orthorhombic ZnNiPdO₄ (Imma, No. 74) was studied in r²SCAN+U, where its average nickel spin moment with its induced spin polarisation included equals 2 μB.
trigonal Sr₃NiOs₂O₉ (P-3m1, No. 164) was studied in DFT-r2SCAN, where its average nickel spin moment with its induced spin polarisation included equals 1.93 μB and its average osmium spin moment with its induced spin polarisation included equals 2.52 μB.
V3Br8 (R-3m) was studied in DFT-r2SCAN, where its average vanadium spin moment with its induced spin polarisation included equals 2.33 μB.
rhombohedral Cs₃Mn₂Br₈ (R-3m, No. 166) was studied in DFT-r2SCAN, where its average manganese spin moment with its induced spin polarisation included equals 4.49 μB.
KMoBr6 (C2/c) was studied in DFT-r2SCAN, where its average molybdenum spin moment with its induced spin polarisation included equals 1 μB.
tetragonal NbVRh₂ (P4/mmm, No. 123) was studied in DFT-r2SCAN (remark: With all its spins parallel, the crystal lies 6.7 meV per spin above this order in r2SCAN, which is far more than in the model. So its spins don't follow the model, and none of these values can be relied on), where its average vanadium spin moment with its induced spin polarisation included equals 1.08 μB.
cubic Ag₃Zn₄F₁₂ (Im-3, No. 204) was studied in DFT-r2SCAN, where its average silver spin moment with its induced spin polarisation included equals 0.33 μB.
Within DFT-r2SCAN, orthorhombic MgCrB₄ (Pbam, No. 55) is found to have an average chromium spin moment with its induced spin polarisation included of 1.97 μB.
tetragonal ZrTi₂In₄ (I4/mmm, No. 139) was studied in DFT-r2SCAN, where its average titanium spin moment with its induced spin polarisation included equals 0.70 μB.
Within DFT-r2SCAN, hexagonal Dy₃NiGaS₇ (P6₃, No. 173) is found to have an average nickel spin moment with its induced spin polarisation included of 1.91 μB.
Within DFT-r2SCAN, trigonal AgMgRuF₆ (P-31c, No. 163) is found to have an average ruthenium spin moment with its induced spin polarisation included of 1 μB.
Within DFT-r2SCAN, tetragonal SrLaMnO₄ (I4mm, No. 107) is found to have an average manganese spin moment with its induced spin polarisation included of 3.98 μB.